DFT results

formula & system & theory & mean travel of the anions relative to the cations [Å] & effective charge of an anion over its travel [e] \\
\hline
Hf₀.₅Zr₀.₅O₂:Ti (Pca2₁, Ti on 25% of cation sites) & zero stress, single Hf₁₂Zr₁₂Ti₈O₆₄ SQS, homogeneous polarization switching via Pbcm, O ions crossing the cation planes & r²SCAN+rVV10 & 0.720 & -2.03 \\